Simulation summary

## interstitial O near the a-HfO2/a-In2O3 interface, 0.0 Å into the amorphous HfO2 from interface 1, bonded to 1 Hf + 2 O at charge +2, bonded to 2 Hf + 1 In at charge -2
HSE06 results
remark: one site in one model; a metastable level; not converged with the cell's size; this method missed its lab check
ε(-1/-2) − E_VBM, a-In2O3: 1.38 eV
trap depth below the conduction band of amorphous In2O3, -1/-2 transition: 0.65 eV
ε(-1/-2) − E_VBM, a-HfO2: 1.68 eV
trap depth below the conduction band of amorphous HfO2, -1/-2 transition: 3.88 eV